Computed values

wurtzite aluminium nitride, Mo atom occupying an Al lattice site, charge 0, spin 1/2, about Cs symmetry, nucleus: Al with 4 N at 1.86 to 1.90 Å, 3.23 Å from the atom with the most spin, mean of 2 alike | PBEsol on HSE06 geometries (remark: the ground state is unsure) | quadrupole coupling constant C_Q(²⁷Al) -1.73 MHz | spin-up minus spin-down electron count in the atom's Voronoi cell 0.003 electrons
alpha-Al2O3 (R-3c), interstitial Co, charge +2, spin 3/2, about Ci symmetry, nucleus: Al with 6 O at 1.83 to 2.01 Å, 3.69 Å from the atom with the most spin, mean of 2 alike | PBEsol on HSE06 geometries (remark: the sign means little, as η is near 1) | quadrupole coupling constant C_Q(²⁷Al) 2.41 MHz